{"compound": "trigonal HgAs2", "space_group": "No. 164", "method": "r2SCAN+D4", "smallest vertical energy distance from the hole band to the next band near the VB edge [eV]": 0.78, "hole effective mass in the lightest direction [m0]": 0.10, "largest principal effective mass of holes [m0]": 3.05, "energy separation to the next band at the valence band maximum [eV]": 0.88}